| Formula | Case | Functional | Remark | Result |
|---|---|---|---|---|
| As1 Ga1 | antisite As on the Ga sublattice (As_Ga), minimum-energy configuration at every charge state | r2SCAN meta-GGA | - | isotropic principal value of the elastic dipole (positive if it expands the crystal) (charge +2, Fermi level at the valence band top) 3.5 eV |
| beta-SiC | antisite C on the Si sublattice (C_Si), minimum-energy configuration at every charge state | DD-r²SCAN | not checked against measurements | isotropic principal value of the elastic dipole (positive if it expands the crystal) (charge 0) -14.2 eV |